Calculated properties

Calculations on Ga₄In₃P₅As₂ (R3m, no. 160) (+1.5% (0001) biaxial strain) with DFT-HSE06 yield a calculated min. direct gap of 0.939 eV. Calculations on Fe₃Co₄Ge₂ (P3̄m1, no. 164) with DFT-r2SCAN yield a N(E) within ~0.2 eV of EF of 0.429 states/eV per atom, a spin polarization near the Fermi level of -21.92 % and a max. atomic spin moment ms of 2.984 μB. With HISS, we obtain for CuAg (P2₁/m, no. 11) a calculated VBM–CBM gap of 0.00 eV. With Stillinger-Weber (force field), we obtain for Cd4HgZnS6 (P3m1) a cell volume per atom of 23.9 Å³/atom. With DFT-PBEsol, we obtain for Nb₃W₄Mo (P4/mmm, no. 123) (-3% strain along [110], no Poisson relaxation) a reflectivity at 589 nm of 59.57 %, an index of refraction n for 589 nm light of 3.484, an extinction coefficient k at 589 nm of 3.790, an index of refraction n for 193 nm light of 1.077 and an extinction coefficient k at 193 nm of 3.404. Calculations on PtPd₂Cu₉ (P4/mmm, no. 123) (-2% uniaxial strain parallel to [100]) with DFT-r2SCAN yield a calculated VBM–CBM gap of 0.00 eV. Calculations on Mg3CoO6 (R-3) with PET-OMat-S (machine-learned potential) yield a B0 of 116 GPa. With DFT-PBEsol, we obtain for Sr₂LuAsO₆ (C2/m, no. 12) a Debye temperature from elastic wave velocities of 406.9 K.